Calculated properties

Crystal	System	Theory	Remark	Result
amorphous oxide with a metal composition of In:Ga:Zn = 1:3:2	O atom (bonded to 2 Ga and 1 Zn; 2.72 Å from the defect) at interstitial H (charge +1; as a hydroxyl; nearest metals Ga at 2.3 Å, Zn at 2.4 Å, Zn at 2.7 Å, Zn at 2.7 Å and Ga at 3.2 Å)	r2SCAN	such values missed their lab check; a learned potential made the glass	¹⁷O C_Q 3.51 MHz; EFG tensor asymmetry 0.40
low-density amorphous structure of InGaZnO$_{4}$ at 5.53 grams per cubic centimetre	O atom (bonded to 1 In, 1 Ga and 2 Zn; 2.61 Å from the defect) at an O vacancy holding one H (charge -1; as H on metal; the missing O was bonded to 2 In and 1 Ga; nearest metals In at 1.9 Å, Ga at 1.9 Å, In at 2.1 Å, Zn at 3.9 Å and Zn at 3.9 Å)	r2SCAN	such values missed their lab check; a learned potential made the glass; metals trap two of the electrons, and in HSE06 such forms are almost never as stable as charge +1	¹⁷O C_Q 2.25 MHz; EFG tensor asymmetry 0.47
amorphous In-Ga-Zn oxide (In:Ga:Zn = 5:1:3)	O atom (bonded to 3 In and 1 Ga at 2.13 to 2.20 Å), defect-free, quenched sample 4	HSE06 on r²SCAN geometries	such values missed their lab check; a learned potential made the glass	¹⁷O C_Q -1.88 MHz
amorphous ternary oxide containing indium and zinc in a mole ratio of 2 to 1	O atom (bonded to 3 In; 2.74 Å from the defect) at an O vacancy holding one H (charge +1; as H on metal; the missing O was bonded to 3 In; nearest metals In at 1.8 Å, In at 2.1 Å, In at 3.5 Å, In at 3.6 Å and In at 3.6 Å)	HSE06 on r²SCAN geometries	such values missed their lab check; a learned potential made the glass; includes a lasting rearrangement of the glass	¹⁷O C_Q 5.67 MHz
amorphous oxide with a metal composition of In:Ga:Zn = 3:2:1	O atom (bonded to 1 In, 1 Ga and 1 Zn; 2.28 Å from the defect) at interstitial H (charge -1; as a hydroxyl; nearest metals Zn at 2.6 Å, Ga at 2.6 Å, In at 2.8 Å, Ga at 2.9 Å and Zn at 3.3 Å)	HSE06 on r²SCAN geometries	such values missed their lab check; a learned potential made the glass; metals trap two of the electrons, and in HSE06 such forms are almost never as stable as charge +1; includes a lasting rearrangement of the glass	¹⁷O C_Q -3.46 MHz
amorphous oxide with a metal composition of In:Ga:Zn = 4:2:3	O atom (bonded to 1 In and 2 Ga; 2.03 Å from the defect) at interstitial H (charge -1; as a hydroxyl; nearest metals Zn at 2.6 Å, In at 2.6 Å, In at 2.7 Å, Ga at 2.8 Å and Ga at 3.1 Å)	LAK on r²SCAN geometries	such values missed their lab check; a learned potential made the glass; it may ionize in a larger cell; metals trap two of the electrons, and in HSE06 such forms are almost never as stable as charge +1	¹⁷O C_Q -4.15 MHz
amorphous oxide with a metal composition of In:Ga:Zn = 2:2:1	O atom (bonded to 1 In and 2 Ga at 1.83 to 2.17 Å), defect-free, melt-quenched sample 6	HSE06 on r²SCAN geometries	such values missed their lab check; a learned potential made the glass	¹⁷O C_Q 5.02 MHz